Computed values

When an isolated neutral Ti–Tl atom pair (lowest electronic state located, positive if the negative end points away from Tl) is calculated with scalar-relativistic r2SCAN, the μ(R = 1.3 Å) is -0.93 D, the μ(R = 1.4 Å) is -1.46 D, the μ(R = 1.5 Å) is -1.60 D, the μ(R = 1.6 Å) is -1.48 D, the μ(R = 1.8 Å) is -1.82 D and the μ(R = 2 Å) is -1.71 D.

When the reaction [C6H4N3]H* + Hf(NMe2)4 → [C6H4N3]Hf(NMe2)3* + HNMe2 (Hf(NMe2)4 = tetrakis(dimethylamido)hafnium) at a full inhibitor layer of benzotriazole (bound by benzotriazole → C6H5N3*; 2.0 per nm²) on clean (110) surface of tungsten (1.48 nm² surface unit cell, gas-phase pressure of 10 Pa) is calculated with transition-state theory on optB88-vdW//r2SCAN+rVV10 (remark: not checked against measurements; with estimated vibrations), the Arrhenius activation energy of the reaction from the adsorbed state at 250 °C is 0.22 eV, the log10 k_fwd (k_fwd in s⁻¹, adsorbed reactant) at 250 °C is 6.4, the log10 k_r (reverse reaction, k_r in s⁻¹) at 250 °C is 5.2, the Arrhenius-form activation energy for release of the gaseous product from the surface at 250 °C is 0.79 eV, the log10 of the first-order rate constant for desorption of the gaseous product in s⁻¹ at 250 °C is 10.6 and the log10 of the reaction probability at 250 °C is -1.8.

We ran r2SCAN meta-GGA on an In atom (with a share of the trapped electrons; neighbours O at 2.10, 2.15 and 2.23 Å; nearest metal Zn at 2.78 Å; 1.76 Å from the defect) at an O vacancy (charge 0; the missing O was bonded to 1 In and 2 Zn; nearest metals In at 1.8 Å, Zn at 1.8 Å, Zn at 2.2 Å, Zn at 2.8 Å and In at 3.4 Å) in amorphous InGaZnO_x (In/Ga/Zn molar ratio 1/1/2) (remark: such values missed their lab check, which had only other elements; a learned potential made the glass) and found that its ¹¹⁵In nuclear quadrupole coupling constant (C_Q) is 279 MHz and its asymmetry parameter η of the electric field gradient tensor is 0.80.

We ran r2SCAN with a full core hole on an O atom (neighbours Zn at 1.96 Å (which has 3 O), Zn at 1.97 Å (4 O), In at 2.11 Å (5 O), In at 2.16 Å (5 O); 2.71 Å from the defect) at an O vacancy (charge 0; the missing O was bonded to 2 In and 2 Zn; nearest metals Zn at 1.7 Å, In at 1.8 Å, In at 2.0 Å, Zn at 2.4 Å and Zn at 3.1 Å) in amorphous InGaZnO_x (In/Ga/Zn molar ratio 5/1/6) (1 eV broadening applied, energy calibrant: measured ZnO peak) (remark: such values missed their lab check; a learned potential made the glass) and found that its leading-edge position of the O K-edge XAS at σ_abs = 0.25 Mb is 532.24 eV, its absorption-weighted mean photon energy ⟨E⟩ at the O K edge from 528 to 548 eV is 538.32 eV, its oxygen K-edge absorption peak energy (1st of 4 peaks) is 533.8 eV, its O K-edge absorption peak energy (2nd of 4 peaks) is 536.5 eV, its O K-edge absorption peak energy (3rd of 4 peaks) is 541.3 eV and its X-ray absorption peak energy E_p (O K edge, 4th of 4 peaks) is 546.4 eV.

When a Ge dopant on a N site (Ge_N) in 2H-AlN (charge +2, spin 3/2, about C3v symmetry, nucleus: Al with 4 N at 1.85 to 1.94 Å and 1 Al at 2.61 Å, 4.63 Å from the atom with the most spin, mean of 3 alike) is calculated with DD-PBE0 on HSE06 geometries, the atomic spin population (Voronoi partitioning) is 0.009 electrons.

When CO₂ on a-Al₂O₃ with 7.2 F per nm² (undissociated, 0.90 molecules/nm²) is calculated with RPBE-D3//r2SCAN+rVV10 (remark: not checked against measurements; one small patch, and a learned potential made the glass; the surface is metastable, as it has a lower form), the adsorption energy (negative if bound) is -0.37 eV.

When the reaction MeCpH* → (MeCp)* + H* on Rh(111) (MeCpH: 1-methylcyclopentadiene) is calculated with harmonic transition-state theory on RPBE//rev-vdW-DF2, the log10(k_1/s⁻¹), forward step, T = 200 °C is 9.9, the log10(k_1/s⁻¹), forward step, T = 300 °C is 10.5, the log10(k_1/s⁻¹), forward step, T = 400 °C is 10.9, the log10 of the site-normalized backward rate constant in s⁻¹ at unit coverages, 300 °C is 5.1 and the log₁₀ of the surface reaction probability per collision from the gas phase at 300 °C is -2.6.

When the band of the Si-N stretch of NH2 bonded to Hf and Si (mixed with the motion of the slab's own bonds; one mode per cell) at the reacting site after the step N-H* + Hf(NEtMe)4 → N-Hf(NEtMe)3* + HNEtMe on α-cristobalite SiO₂(101) with a surface NH₂ density of 4.9 nm⁻² (computational cell 1.6 nm² in area) is calculated with r2SCAN+rVV10 (remark: not checked against measurements; one of several forms of this termination; the product may have lower forms; less sure, as it couples to atoms that were held), the I_IR per cell (E ⊥ surface) is 75 km/mol.

When the gas-phase reaction EtCpH → cyclo[C(CH2)CH2CHCHCH] + CH3 (EtCpH: 1-ethylcyclopentadiene) is calculated with a collision-limit estimate on ωB97M-V//PBE0-D3(BJ) with Lindemann falloff (remark: not checked against measurements), the decadic logarithm of the maximum rate coefficient in s⁻¹ at 300 °C in 100 Pa of N₂ is -7.9.

When CCHCHCHC(ads) → CCHCCHC(ads) + H(ads) on the Ru(0001) surface is calculated with harmonic transition-state theory on RPBE//rev-vdW-DF2, the log10(k_1/s⁻¹), forward step, T = 200 °C is 1.3, the log10(k_1/s⁻¹), forward step, T = 300 °C is 3.4, the log10(k_1/s⁻¹), forward step, T = 400 °C is 4.9 and the log10 of the site-normalized backward rate constant in s⁻¹ at unit coverages, 300 °C is 8.0.

When Si (Fd-3m) with Sn on 1.56% of the Si sites (7.7×10²⁰ cm⁻³) (periodic array of neutral dopants, at the undoped r2SCAN lattice, no spin-orbit coupling) is calculated with HSE06 on r2SCAN geometries (remark: not checked against measurements), the no. of free carriers per dopant (host conduction or valence band) is 0.00, the computed band gap E_g of the undoped host is 1.142 eV and the computed bandgap from the top of the filled bands to the bottom of the empty bands in the doped cell, on the sampled k-mesh is 1.101 eV.

We ran PBEsol ΔSCF on r2SCAN geometries on a C substitutional adjacent to a Zn substitutional (C_Si–Zn_Si) in diamond cubic Si (charge -2, atom: Si with 3 Si at 2.34 to 2.36 Å and 1 Zn at 2.41 Å, 2.4 Å from the defect) (remark: such values missed their lab check; one k-point can split like atoms by about 0.3 eV; the frozen core may make Si's shifts 10 to 20% too large) and found that its ΔBE(Si 2p) vs. defect-free bulk is -1.12 eV.

When the gas-phase reaction Se(NEt2)2 → SeH(NEt2) + EtN=CHMe is calculated with transition-state theory on r2SCAN-D4//PBE0-D3(BJ) (remark: not checked against measurements), the log10(k∞/s⁻¹) at 200 °C is -4.4, the log10(k∞/s⁻¹) at 300 °C is -1.2 and the log10(k∞/s⁻¹) at 400 °C is 1.0.

We ran rev-vdW-DF2 on Ir(CH₂CHCH₂)(CO)* dissociation into Ir(CH₂CHCH₂)* and CO* on Ir(111) (remark: this method puts whole depositions too far uphill) and found that its ΔE_rxn (species adsorbed separately) is -0.16 eV.

We ran DLPNO-CCSD(T)/CBS//B3LYP-D4 plus ωB97M-V/SMD solvation on Si-Si scission by HF₂⁻(aq) (Si model cluster: Si(SiH₃)₂F-SiH₃) (associative pathway, 3 additional explicit waters, etchant concentration 1 mol/L) (remark: this method missed its lab check) and found that its free energy of the pre-reaction complex with respect to the isolated reactants at 25 °C is 19.8 kJ mol⁻¹, its ΔG of the adduct intermediate with respect to the separate reactants at 25 °C is 25.1 kJ mol⁻¹, its Gibbs energy of the second transition state relative to the separated reactants (Si-F forms, Si-Si breaks and 2 H transfers, 25 °C) is 91.2 kJ/mol and its ΔG of the product complex vs. separated reactants (25 °C) is -96.3 kJ mol⁻¹.

We ran HSE06 on r2SCAN+rVV10 geometries on polar orthorhombic (Pca21) ZrO2 ((111) film at -1% biaxial strain, uniform polarization reversal with the polar and spacer layers swapping roles) (remark: not checked against measurements) and found that its polarisation switching barrier is 38.3 meV per formula unit.

When vacancy-assisted Co migration in TaB₂ (P6/mmm) (substituting for Ta, as a complex with a vacant Ta site) is calculated with optB86b-vdW on r2SCAN geometries (remark: not checked against measurements), the binding energy of the solute–vacancy pair (positive values mean binding) is -0.25 eV.

When a top La atom (originally bonded to 6 O) carrying 3 Cl (the surface has 3 H on its O atoms) on bare h-La₂O₃(0001) slab (periodic surface cell, 1.20 nm² in area) is calculated with r2SCAN+rVV10 (remark: a state may be metastable), the Bader charge on La is 2.12 e, the total Bader charge on the ligands is -2.33 e, the outward atomic displacement of La is 0.26 Å, the shortest bond length between the La atom and the surface is 2.33 Å and the number of bonds still linking the La atom to the surface is 5.

When a Cl atom (bonded to 3 Mo of the surface) of the adsorbed product of the step HfCl4 → HfCl3* + Cl* on O-covered Mo(110) (0.50 ML, threefold sites, 2×1) (0.89 nm⁻² coverage) is calculated with r2SCAN+rVV10 (remark: the product may have lower forms), the distance from Cl to the nearest surface Mo atom is 2.48 Å, the longest Cl–Mo(surf) bond length is 2.62 Å and the height z (z = 0 at the top heavy atom of the adsorbate-free surface) is 0.8 Å.

We ran r2SCAN+rVV10 on HfCl4 adsorbed on a full inhibitor layer of pyridine (bound by pyridine → C5H4N* + ½ H2; 4.7 per nm²) on clean (111) surface of copper (1.48 nm² of surface per supercell) and found that its shortest distance from the molecule's Hf to an inhibitor's H is 3.07 Å, its h(Hf) of the precursor above the uppermost heavy atom of the unperturbed layer is 3.6 Å and its net Bader charge on the adsorbed molecule is -0.15 e.

We ran r2SCAN meta-GGA on an Y dopant on a Si site (Y_Si) in alpha-Si₃N₄ (Wyckoff position 6c, coordinated by 4 N at an average distance of 1.74 Å) (remark: this charge state isn't settled) and found that its shortest Y–N bond length, q = +3 is 2.20 Å and its magnitude of the Y displacement from its lattice site for defect charge +3 is 2.13 Å.

When a hydroxyl's O at interstitial H (charge -1; with two electrons trapped on metals) in low-density amorphous InGaZnO₄ (5.53 g/cm³) is calculated with r2SCAN ΔSCF (remark: a learned potential made the glass; without the cell's charged background, about 0.2 eV higher per unit of positive charge; some sites may ionize in a larger cell; some sites aren't minima in HSE06; most sites include a lasting rearrangement of the glass; most sites are probably less stable than at charge +1), the chemical shift of the O 1s binding energy with respect to its average in the defect-free film, averaged over the 4 O atoms bound to 1 In and 1 Ga is 1.30 eV, the avg. ΔBE(O 1s) (3 sites bonded to 1 In + 1 Ga + 1 Zn, vs. mean O BE of the defect-free film) is 1.66 eV and the chemical shift of the O 1s binding energy with respect to its average in the defect-free film, averaged over the 3 O atoms bound to 1 In and 1 Zn is 0.61 eV.

When the gas-phase dissociative electron attachment e⁻ + BH2(OSiMe3) → BH2 + OSiMe3⁻ is calculated with PBE0-D3(BJ)//ωB97X-D3(BJ) (remark: not checked against measurements), the thermochemical threshold at 0 K is 3.63 eV.

When a surface Si atom (bonded to 2 Si and 4 Ti, and to Si of the adsorbate; 0.2 Å below the adsorbate-free surface's top heavy atom) beside intact adsorbed trisilylamine on pristine (001) facet of C54-type TiSi₂ (0.64 nm⁻² coverage) is calculated with r2SCAN ΔSCF on r2SCAN+rVV10 geometries (remark: its lab check passed, but had no case like this; the thin slab distorts; the surface is metastable, as it has a lower form; at best metastable, as a reacted form is lower; a bond of the surface opens), the binding energy E_b of the silicon 2p3/2 level with respect to the Fermi energy after calibration to one experimental line is 98.94 eV, the XPS chemical shift of Si 2p3/2 from the substrate component is -0.03 eV, the initial-state part of BE(Si 2p3/2) − BE(substrate Si 2p3/2) is 0.09 eV and the Si 2p3/2 core-level shift from the substrate line (final-state part only) is -0.12 eV.

When Pca2₁ Hf₀.₅Zr₀.₅O₂ with 6.25% Gd on cation sites, compensated by vacancies on 1.56% of O sites ((001) film, -2% biaxial strain, Hf₁₅Zr₁₅Gd₂O₆₃ SQS cell, single domain, axis 1 = long axis, axis 3 ∥ P (fluorite reference)) is calculated with DFT-LDA (remark: not checked against measurements), the piezoelectric tensor component e33 is -1.19 C/m², the piezoelectric tensor component e31 is -0.39 C/m², the piezoelectric tensor component e32 is -1.71 C/m², the piezoelectric tensor component e15 is 0.07 C/m² and the piezoelectric tensor component e24 is 0.87 C/m².

We ran r2SCAN+rVV10 on a vacuum-separated HfO₂ (010) slab containing 6 cation planes and constructed from the antipolar orthorhombic structure (space group Pbca) (indices for (a, b, c) = (10.0, 5.2, 5.0) Å, 5 H₂O(ads) per 50 Å² on each side) (remark: this method missed its lab check) and found that its γ_surf (mean of both faces, relative to the crystal and free H2O at 0 K) is -0.28 J m⁻² and its [E(slab + n H₂O) − E(bare slab) − n E(H₂O)]/n is -1.577 eV.

We ran harmonic transition-state theory on RPBE//rev-vdW-DF2 on Al(CH₃)Cl₂(ads) → AlCl₂(ads) + CH₃(ads) on Al₃Ti(110) with Al termination and found that its log10(k_1/s⁻¹), forward step, T = 200 °C is 8.3, its log10(k_1/s⁻¹), forward step, T = 300 °C is 9.0, its log10(k_1/s⁻¹), forward step, T = 400 °C is 9.5, its log10 of the site-normalized backward rate constant in s⁻¹ at unit coverages, 300 °C is 10.6 and its log₁₀ of the surface reaction probability per collision from the gas phase at 300 °C is -0.5.

We ran HSE06 ΔSCF on r2SCAN geometries on an O atom (neighbours Ga at 1.89 Å (which has 5 O), Ga at 1.89 Å (3 O), Ga at 1.92 Å (6 O); 2.79 Å from the defect) at interstitial H (charge -1; as H on metal; nearest metals Ga at 1.6 Å, Ga at 2.4 Å, Ga at 2.6 Å, Ga at 2.9 Å and Ga at 2.9 Å) in Ga₂O₃ (amorphous) (remark: not checked against measurements; a learned potential made the glass; the structure isn't a minimum in HSE06; usually not the lowest form at this charge; without the cell's charged background, about 0.2 eV higher per unit of positive charge) and found that its O 1s chemical shift in binding energy, referenced to the average of all O sites in the defect-free film is -0.47 eV.

When wurtzite GaN alloyed with Yb at 8.33% of the cation sites (fully relaxed, single Ga₄₄Yb₄N₄₈ SQS) is calculated with r2SCAN+rVV10, the Ga effective coordination number is 4.0, the mean Ga bond length is 1.951 Å, the Yb effective coordination number is 4.0, the mean Yb bond length is 2.161 Å, the N effective coordination number is 3.9 and the mean N bond length is 1.959 Å.

We ran RPBE ΔSCF on r2SCAN+rVV10 geometries on a C atom (bonded to 3 H and N; one of 2 alike) of gaseous 2-dimethylaminoethanol (Hdmae) (isolated molecule) and found that its C 1s BE (vs. E_vac, one-point calibration to experiment) is 291.41 eV and its XPS chemical shift of C 1s vs. C bonded to 4 H in CH₄(g) is 0.57 eV.

We ran ωB97M-V//r2SCAN+rVV10 on the reaction [C2H3O2]H* + HfCl4 → [C2H3O2]HfCl3* + HCl at a full inhibitor layer of acetic acid (bound by AcOH + OH* → C2H3O2* + H2O; 3.9 per nm²) on amorphous Ta₂O₅ with 4.7 OH/nm² (1.27 nm² of surface per supercell) (remark: not checked against measurements; an unconfirmed saddle; one patch of a glass that a learned potential made; the slab has a lower form) and found that its transition-state level, with the zero of energy at the separated reactants is -0.43 eV and its activation energy from the adsorbed state is 1.46 eV.

When a Ga antisite on the N site (Ga_N) in wurtzite GaN (P6₃mc) (charge +2, spin 1, about C3v symmetry, nucleus: N with 4 Ga at 1.89 to 2.00 Å, 3.15 Å from the atom with the most spin, mean of 3 alike) is calculated with HSE06 hybrid DFT, the ¹⁴N isotropic hyperfine coupling constant is 1.27 MHz, the axial part b of the ¹⁴N hyperfine interaction (A∥ = a_iso + 2b) is 0.26 MHz, the ¹⁴N quadrupole coupling constant e²qQ/h is -0.68 MHz, the η_Q is 0.88, the atomic spin population (Voronoi partitioning) is 0.012 electrons and the s-orbital spin population in the atom's PAW sphere is 0.001 electrons.